- PbZrN2 [#122], at the lattice parameters of BaZrN2: hybrid DFT (HSE06) calculated smallest direct gap 1.503 eV
- In2Te3 [#36], (001) biaxial strain, ε = +1%: HSE06+D3 calculated smallest direct gap 1.031 eV; vs measured: unstrained In2Te3 (F-43m): smallest direct gap 1.14 eV (298 K)
- PbGe4O9 [C2]: HSEsol calculated smallest direct gap 5.336 eV
- Na2YAsO4 [#10]: DFT-LDA calculated smallest direct gap 1.968 eV
- C20H16Br2 [#2], (001) biaxial strain, ε = -0.75%: HSE06+D3 calculated smallest direct gap 4.362 eV, energy relative to the unstrained cell 0.104 meV/atom, mean in-plane stress, positive in tension -0.137 GPa
- Li2ThBi2 [#164]: hybrid DFT (HSE06) calculated smallest direct gap 1.313 eV, hole mass (harmonic mean over directions) 0.220 m_e
- ordered In0.625Ga0.375Te0.5Se0.5 [#156]: HSE06+D3 (remark: doubtful: the cell may not be fully relaxed) calculated smallest direct gap 0.694 eV
- ZnGa2SSe3 [P1]: DFT (PBEsol) calculated smallest direct gap 1.575 eV
- CdSiSbAs [#24]: revM06 calculated smallest direct gap 1.970 eV
- C4H4N6S2 [#15], at 4 GPa: DSH calculated smallest direct gap 6.019 eV
- C14H4Br10 [#2], at 2 GPa: r2SCAN+rVV10 calculated smallest direct gap 2.823 eV
- TiSnPtS6 [#8]: hybrid DFT (HSE06) calculated smallest direct gap 1.743 eV
- pyrite-type SiN2: mBJ calculated smallest direct gap 7.077 eV
- GaAl5As6 [#25], at 2 GPa: GW (G0W0 from PBE) calculated smallest direct gap 1.900 eV
- BaCa5O6 [#12]: optB88-vdW calculated smallest direct gap 3.265 eV
- MgZnSc4Se8 [F-43m], +0.5% biaxial strain in the (001) plane: DFT (r2SCAN) calculated smallest direct gap 0.954 eV